Calculated properties

compound & space group & system & theory & remark & result \\
\hline
amorphous In-Ga-Zn oxide (In:Ga:Zn = 1:4:1) & - & Ga atom (bonded to 4 O; 3.82 Å from the defect) at interstitial H (charge -1; as a hydroxyl; nearest metals Ga at 2.4 Å, Zn at 2.5 Å, Zn at 2.5 Å, Ga at 2.8 Å and In at 3.0 Å) & r²SCAN & such values missed their lab check; a learned potential made the glass; it may ionize in a larger cell; metals trap two of the electrons, and in HSE06 such forms are almost never as stable as charge +1 & ⁷¹Ga quadrupolar coupling constant C_Q -17.4 MHz; asymmetry parameter η of the electric field gradient tensor 0.17 \\
CaMo$_6$S$_8$ & R-3, rhombohedral & r2SCAN-optimized geometry & r²SCAN & - & v$_F$ (Fermi-surface average) 1.69 ×10⁵ m/s \\
RuAl (ruthenium monoaluminide) & Pm-3m, cubic & equitriaxial tensile stress state & r²SCAN & not checked against measurements; run without spin, though a magnetic state lies lower at the highest stress; in r2SCAN an instability sets in before the peak & first-peak true stress of the perfect crystal under hydrostatic tensile loading 36.2 GPa; average linear strain (engineering) at peak stress 16 %; ideal strength normalized by the triaxial modulus 3B 0.055 \\
Bi-doped SnO$_2$ (P42/mnm, 2.08% of Sn sites substituted, 5.7×10²⁰ cm⁻³) & - & periodic charge-neutral doping, pristine r2SCAN lattice constants, SOC not included & LAK on r2SCAN geometries & not checked against measurements & calculated mean energy of the minority-spin Bi s level in the gap (above the valence band edge) 2.08 eV; calculated bottom of the minority-spin Bi s level in the gap (above the valence band edge) 2.01 eV; calculated top of the minority-spin Bi s level in the gap (above the valence band edge) 2.14 eV; filling of the minority-spin Bi s level in the gap 0.0 %; share on Bi of the minority-spin Bi s level in the gap 29 % \\
SnF$_4$(001) & - & reaction Sn* + 4 F* + 2 Ga(NMe2)3(g) → Sn vacancy + SnF2(NMe2)2(g) + 2 GaF(NMe2)2(g) at a top Sn atom (originally bonded to 6 F), simulation cell with a 1.65 nm² cross-section parallel to the surface & HSE06-D3(BJ)//r2SCAN+rVV10 & r2SCAN+rVV10 missed its lab check on which materials etch & overall ΔE per removed atom 3.35 eV \\
Si$_{0.5}$Ge$_{0.5}$(100)-(2×1):H surface (initially one H per dimer atom) with HCl added at a coverage of 1.6 nm⁻² & - & recoil ejection of Cl from the surface, Cl recoil perpendicular to and away from the surface, outermost site, 1 Cl–Si surface bond, cell area 1.22 nm², 0 K & r2SCAN molecular dynamics & not checked against measurements & threshold recoil energy E$_{th}$ 4.83 eV; recoil-threshold to frozen-atom-removal energy ratio 1.17 \\
beta-Ga2O3 & C2/m & interstitial Pd, in the lowest form on its migration path & GGA-PBEsol & not checked against measurements & minimum principal component of the elastic dipole tensor for q = 0 (positive = expansive) 13.1 eV; intermediate eigenvalue of the elastic dipole tensor in charge state 0 (positive for lattice expansion) 19.9 eV; maximum eigenvalue of the elastic dipole tensor P$_{ij}$ for q = 0 (positive = expansive) 21.8 eV \\
As substituting for Si at the Σ5 (001) twist grain boundary in diamond-cubic Si & - & q = +1, boundary area per solute 1.48 nm² & DD-PBE0 & not checked against measurements; no finite-size charge correction & segregation energy at the most stable site, relative to a substitutional site in bulk Si (negative = favorable segregation) -0.24 eV \\
V_O in a-In-Ga-Zn-O (In:Ga:Zn = 5:1:3) & - & 168-atom model no. 6 & r2SCAN + transition-state theory & a learned potential made the glass; not checked against measurements & E$_a$(D) of the defect (q = +2, 100–400 °C) 0.99 eV; log10 of the pre-exponential factor of the diffusion coefficient in cm²/s, q = +2, from 100 to 400 °C -1.4 \\
amorphous Si3N4 with 4.3 NH2 and 4.3 NH per nm² & - & Mo(CO)6 adsorbed on a full inhibitor layer of 1,2,4-triazole (bound by triazole + NH2* → C2H2N3* + NH3; 3.4 per nm²), less one molecule per cell,, 1.16 nm² cell, gas at 10 Pa & transition-state theory on ωB97M-V//r2SCAN+rVV10 & not checked against measurements; one patch of a glass that a learned potential made; the slab has a lower form; with estimated vibrations & log10 of the equilibrium fractional coverage by the intact molecule at 250 °C, ignoring reactions -5.7 \\
reaction 2 Ru(CO)5(g) + Si3H8(g) → Ru2Si3(s) + 10 CO(g) + 4 H2(g) & - & - & r2SCAN+rVV10//rev-vdW-DF2 & this method missed its lab check, putting depositions too far uphill & reaction energy from total electronic energies 3.39 eV; Gibbs free energy change at 200 °C for gaseous reactants and products each at 1 bar -3.88 eV; Gibbs free energy change at 300 °C for gaseous reactants and products each at 1 bar -5.25 eV; Gibbs free energy change at 400 °C for gaseous reactants and products each at 1 bar -6.61 eV \\
Ni2Si & Pnma & O trapped at a vacancy of Si, O next to 1 Si and 4 Ni & RPBE on rescaled r2SCAN geometries & not checked against measurements & interstitial O–vacancy binding energy without zero-point correction (positive = attractive) 0.65 eV; trapping energy of interstitial oxygen at the vacancy (positive if trapping is favourable, including r2SCAN zero-point energy) 0.63 eV \\
gaseous Hf(OtBu)3⁺ & - & singlet, cation of: tris(tert-butoxo)hafnium & ωB97X-D3(BJ) & - & E$_{ZPE}$ 10.328 eV \\
the reaction IrF* → Ir* + F* on Ir(211) & - & - & harmonic transition-state theory on rev-vdW-DF2 & this method missed its lab check on barriers & log10(k$_f$/s⁻¹) at 200 °C 3.8; log10(k$_f$/s⁻¹) at 300 °C 5.3; log10(k$_f$/s⁻¹) at 400 °C 6.3; log10 k$_b$ (s⁻¹ per site, unit coverages) at 300 °C 9.2 \\
CH2CNC on the (10-15) surface of ruthenium & - & - & rev-vdW-DF2 & this method missed its lab check & E$_f$ [CH$_4$(g)/NH$_3$(g)/H$_2$(g) reference] 3.25 eV \\
TiN (100), bare & - & butanal adsorbed, cell footprint 1.16 nm² & r2SCAN+rVV10 & - & supercell dipole moment change due to adsorption, positive when the positive end points to the vacuum -0.27 e Å; ΔΦ 0.41 eV; ZPE correction to E$_{ads}$ 0.02 eV; adsorption entropy ΔS$_{ads}$ at 250 °C and 1 bar, harmonic approximation -199 J/(mol K) \\
a-In–Ga–Zn–O with cation ratio In:Ga:Zn = 1:1:4 & - & Zn atom (bonded to 4 O; 3.94 Å from the defect) at interstitial H (charge -1; as a hydroxyl; nearest metals Zn at 2.5 Å, Zn at 2.6 Å, In at 2.7 Å, In at 2.8 Å and Zn at 2.9 Å) & LAK on r2SCAN geometries & such values missed their lab check; a learned potential made the glass; it may ionize in a larger cell; metals trap two of the electrons, and in HSE06 such forms are almost never as stable as charge +1 & C_Q(⁶⁷Zn) -24.6 MHz \\
InP (indium monophosphide) & - & H$_\text{i}$, charge -1, atom: P with 4 In at 2.53 to 2.56 Å, 3.0 Å from the defect & r²SCAN & - & QTAIM atomic charge of P in the ground state -0.81 e; defect-induced change in the Bader charge on phosphorus 0.01 e \\
reaction SrBr$_2$(g) → SrBr(g) + Br(g) & - & - & r2SCAN-D4//ωB97X-D3(BJ) & not checked against measurements & 0 K bond dissociation energy 4.37 eV \\
a-SiO$_2$ surface terminated by 4.1 Si-CH$_3$ nm⁻² & - & butanethiol adsorbed, A = 1.45 nm², P = 10 Pa & transition-state theory on r2SCAN+rVV10 & not checked against measurements; one patch of a glass that a learned potential made; the slab may have a lower form & log10 of the equilibrium fractional coverage by the intact molecule at 250 °C, ignoring reactions -8.0 \\
one Bi atom on free-standing monolayer 1H-WS2 with a vacancy of one W and three of its S neighbours (cut from the upper face) & - & where it lands from below & r2SCAN+rVV10 & - & Bader effective charge of Bi, positive for electron loss 0.52 e; Hirshfeld magnetic moment of Bi 0.06 μ_B; total magnetic moment 1 μ_B; nearest-neighbor Bi–W distance 2.85 angstrom \\
an O vacancy near the interface of amorphous Al2O3 on amorphous SiO2 & - & 5.4 Å into the amorphous Al2O3 from interface 2, at a site bonded to 2 Al, Fermi level at the VBM of amorphous Al2O3, against O2 molecules & r²SCAN & one site in one model; a nearby site is lower; a lower state of another sort isn't counted; includes a wider rearrangement of the stack; not converged with the cell's size; a lower structure may be missing; not checked against measurements & E$_f$ (q = +2) -0.83 eV \\
SnO2 (P42/mnm) with Nb on 6.25% of the Sn sites (1.7×10²¹ cm⁻³) & - & periodic array of neutral dopants, at the undoped r2SCAN lattice, no spin-orbit coupling & TASK on r2SCAN geometries & not checked against measurements; dopant states pin the Fermi level, so the carrier count is an estimate & mean energy of the second-lowest majority-spin Nb d level in the conduction band (above the valence band edge) 4.65 eV; bottom of the second-lowest majority-spin Nb d level in the conduction band (above the valence band edge) 4.37 eV; top of the second-lowest majority-spin Nb d level in the conduction band (above the valence band edge) 4.85 eV; filling of the second-lowest majority-spin Nb d level in the conduction band 0.0 %; share on Nb of the second-lowest majority-spin Nb d level in the conduction band 72 % \\
P-4m2 Si$_3$Ge with 2.5×10²⁰ Sn atoms/cm³ occupying 2.08% of the Ge positions & - & ordered alloy, neutral dopants in a periodic supercell, undoped r2SCAN lattice parameters, without SOC & LAK on r2SCAN geometries & not checked against measurements & calculated band gap of the pristine host 0.929 eV; calculated lowest unoccupied minus highest occupied band energy in the doped supercell over the k-point set 0.917 eV \\
SiH3F adsorbed on Mo(110) & - & - & detailed balance with unit sticking on RPBE//rev-vdW-DF2 & the same calculation in rev-vdW-DF2 missed its lab check on binding energies & log10 of the rate constant for desorption in s⁻¹ at 200 °C -3.3; log10 of the rate constant for desorption in s⁻¹ at 300 °C 0.1; log10 of the rate constant for desorption in s⁻¹ at 400 °C 2.5 \\
thermal ALD of CoSi2 on Si-terminated CoSi2(111) from Co(EtCp)2, then SiCl4, then H2 & - & doses: 10 Pa for 2 s then 100 Pa for 10 s then 100 Pa for 10 s, with 5 s purges & a mean-field microkinetic model on r2SCAN+rVV10//rev-vdW-DF2 (worse than guessing on published processes) & this model missed its lab check; growth from the precursor alone may be false; the model has no sink for the precursor's carbon, so any that stays limits growth; self-limited growth, off the film's composition, with solid C favoured & net Co growth per cycle at 400 °C 0.78 atoms/nm²; net Si growth per cycle at 400 °C 0.039 atoms/nm² \\
C (carbon) & Fd-3m, cubic & Li$_\text{i}$ & HSE & the carriers may be the host's own; a lower state may be missing; the host's gap may be too narrow; this method missed its lab check & E(+/0) - E$_{VBM}$ 4.74 eV; E$_{CBM}$ - E(+/0) 0.56 eV \\
PS⁺ formation from gas-phase PS$_2$ (e⁻ + PS$_2$ → PS⁺ + S + 2e⁻) & - & - & B2GP-PLYP-D3(BJ)//ωB97X-D3(BJ) & not checked against measurements & thermochemical onset at 0 K 11.04 eV \\
bare NiO(100) & - & reaction Ni* + BF3(g) → [1 B in Ni's place, with 1 F adsorbed]* + NiF2(g) at a top Ni atom (originally bonded to 5 O), 1.38 nm² cell & HSE06-D3(BJ)//r2SCAN+rVV10 & not checked against measurements & reaction energy of the conversion 3.17 eV \\
reaction of Ir(CH$_2$CHCH$_2$)(CO)$_3$ with HCl to form IrCl(CO)$_3$ and CH$_3$CHCH$_2$ in the gas phase & - & - & PBE0-D3(BJ)//ωB97X-D3(BJ) & the same calculation in ωB97M-V missed its lab check on transition metals' reaction enthalpies & Δ$_r$H(298 K) -50.9 kJ/mol \\
missing O atom near the interface of Al$_2$O$_3$ on In$_{0.5}$Ga$_{0.5}$As(001) terminated by cations & - & 5.8 Å into the amorphous Al2O3 from interface 1, the upper cation-terminated (001) face of In0.5Ga0.5As against Al2O3, total charge +2, reaction: H in the O vacancy + H on a nearby anion → the vacancy + H2 & r2SCAN + transition-state theory with a kT/h prefactor & one path at one site in one model; not checked against measurements & log10(k$_{forward}$ [s⁻¹]), ZPE included, at 125 °C 8.7; log10(k$_{forward}$ [s⁻¹]), ZPE included, at 400 °C 10.7 \\
a-InGaZnO$_4$ at a low density of 5.53 g/cm³ & - & O atom (bonded to 2 Ga and 2 Zn; 3.79 Å from the defect) at an O vacancy holding one H (charge +1; as H on metal; the missing O was bonded to 1 In and 2 Zn; nearest metals Zn at 1.5 Å, Zn at 1.6 Å, In at 2.5 Å, Ga at 2.9 Å and Zn at 3.4 Å) & r²SCAN & such values missed their lab check; a learned potential made the glass & ¹⁷O NMR quadrupolar coupling parameter C_Q -2.42 MHz; asymmetry parameter η of the electric field gradient tensor 0.73 \\